{"formula": "HfIn2Rh4Si", "sg": "P4/mmm, No. 123", "case": "+2% (001) biaxial strain", "xc": "r2SCAN meta-GGA", "cell volume per atom [Å³/atom]": 15.8}
{"formula": "Ir4NiPt", "sg": "Pm, No. 6", "xc": "HSE06 hybrid DFT", "net spin moment [Bohr magnetons per atom]": 0.44}
{"formula": "Ni5Si3U", "sg": "P4/mmm, No. 123", "xc": "PET-OMat-S (machine-learned potential)", "C44 [GPa]": 105.0, "Poisson's ratio from the Hill-averaged bulk and shear moduli": 0.325, "v_L (polycrystal) [km s⁻¹]": 5.425, "v_t (polycrystal) [km s⁻¹]": 2.761, "Debye temperature Θ_D from the average sound velocity [K]": 391.4}
{"formula": "GeInPt5", "sg": "P4/mmm, No. 123", "case": "+0.75% (001) biaxial strain", "xc": "r2SCAN meta-GGA", "a-axis lattice constant [Å]": 4.021, "unit cell dimension c [Å]": 7.120, "mass density [g cm⁻³]": 16.77, "mean nearest-neighbour (NN) spacing [Å]": 2.613, "shortest bond length from In to its first coordination sphere [Å]": 2.843, "maximum first-shell In–neighbour separation r_max [Å]": 2.864}